GeHfO$_8$Si$_2$ [Pmmm]; DFT (PBE) (remark: doubtful: the cell and its end members may not have kept one structure); energy of mixing from GeSiO4 and HfSiO4 in the Pmmm structure 33.07 meV/atom